Computed values

CCSD(T) at the basis limit run on F3Si–OSiF3 + HF finished: barrier = 1.082 eV, reaction energy = -0.150 eV